Task: estimate the PBEsol result for BaZrS3 (space group P63/mmc) (remark: doubtful: it includes the strain energy of another functional's geometry).
Answer: energy of formation -1.82 eV/atom

Q: What does AM05 give for LiHg6Cd (space group P4/mmm)?
A: The energy of formation is -0.20 eV/atom.